| Formula | Symmetry | Functional | Formation energy [eV atom⁻¹] |
|---|---|---|---|
| BaLa2In2S7 | Pbam | PBE+D3 | -1.64 |